Computed values

At the DD-PBE0 on HSE06 geometries level, H in an interstitial position neighboring Zn at the Al position in sapphire (Al2O3) (charge -1, spin 1/2, about C3 symmetry) (remark: this charge is never the stable one) shows a total net spin on aluminum atoms of 0.00 electrons, a total net spin on hydrogen atoms of 0.65 electrons, a total net spin on oxygen atoms of 0.33 electrons and a total net spin on zinc atoms of 0.03 electrons.
At the HSE06 level, Sc on Al's site next to a vacancy of N in wurtzite AlN (space group P63mc) (charge -2, spin 1/2, about C1 symmetry) shows a total net spin on aluminum atoms of 0.44 electrons, a total net spin on nitrogen atoms of 0.20 electrons and a total net spin on scandium atoms of 0.36 electrons.